AM05 run on zircon-type LuVO4 (I41/amd), +3% biaxial strain in the (001) plane finished: effective mass of electrons = 1.08 m₀
SCAN run on ScInO3 (scandium indium oxide) (R-3) finished: effective mass of electrons = 0.45 m₀
OFR2 run on Sr4MgSe5 (strontium magnesium selenide) (I4/mmm), lattice parameters set to Sr4MgS5 values finished: effective mass of electrons = 0.38 m₀
DFT-PBEsol run on SrTiAs2O8 (C2/c) finished: effective mass of electrons = 1.35 m₀
hybrid DFT (HSE06) run on Na2CdGeS4 (I-42m) finished: effective mass of electrons = 0.27 m₀
vdW-DF-C09 run on Ga7P4As3 (R3m) finished: effective mass of electrons = 0.07 m₀
hybrid DFT (HSE06) run on MgZn5S6 (magnesium zinc sulfide) (C222), -1% [001] uniaxial strain finished: effective mass of electrons = 0.21 m₀
DFT-PBEsol run on kyanite (Al2SiO5), -3.6% (100) biaxial strain finished: effective mass of electrons = 0.42 m₀